compound & symmetry & case & theory & theoretical bandgap [eV] & expt. \\
\hline
ferroelectric NNaO$_2$ & - & +1.6% [001] uniaxial strain & HSE06@PBE & 4.4 & unstrained NNaO2 (Imm2): optical gap 3.14 eV (293 K) \\
Pb2ZrHfO6 & Pmm2 & -1% biaxial strain in the (001) plane & HSE06@PBE & 3.2 & - \\
Pb$_8$SSe$_7$ & No. 38 & +2% [100] uniaxial strain & r2SCAN+rVV10 & 0.6 & - \\
C2 Co6 Mg1 Ti1 & P4/mmm, no. 123 & uniaxial strain ε = +2% along [100] & PBE & 0.0 & - \\
TaNi3 & Pmmn & - & PBEsol & 0.0 & - \\
hafnium titanium oxide HfTiO$_4$ & No. 47 & under +6.75% shear between [001] and [100] & SCAN & 2.2 & HfTiO4 (orthorhombic, Pbcn): optical gap 3.42 eV (film, annealed, indirect allowed transition, XPS Hf:Ti 0.38:0.62, optical absorption) \\
MoS$_3$Se$_3$W$_2$ & No. 8 & -1.6% (001) biaxial strain & optB88-vdW & 0.9 & - \\
MoRu & P-6m2 & at 2.5 GPa & PBEsol & 0.0 & Mo0.5Ru0.5 (alloy) at ambient pressure: band gap 0 eV (a metal, no gap) \\